tetragonal CuGaLaRhSn in P4/nmm
functional: DFT-r2SCAN
unscreened Drude plasma frequency ħω_p: 3.41 eV
lowest unscreened intraband plasma energy over electric-field directions: 2.60 eV
energy of the lowest plasmon mode: 13.25 eV
LSPR quality factor −ε′/ε″ (λ = 633 nm): 0.09
absorptance averaged over the solar spectrum in the opaque limit: 44 %
T<sub>vis</sub> of a 10 nm film: 29 %